Crystal & System & Method & Remark & log10 of the first-order rate constant in s⁻¹ for barrier crossing from the adsorbed state at 300 °C & log10 of the first-order rate constant in s⁻¹ for barrier crossing from the adsorbed state at 400 °C \\
\hline
α-cristobalite SiO$_{2}$(101) surface with 4.9 single silanol groups/nm² & reaction O-InMe2* + N2O → O-InMe(OMe)* + N2 (oxidant's insertion; following O-H* + InMe3 → O-InMe2* + CH4; the grafted In is bonded to one O and one OH of the surface), computational cell spanning 1.63 nm^2 & transition-state theory on HSE06-D3(BJ)//r2SCAN+rVV10 & not checked against measurements & -7.9 & -5.0 \\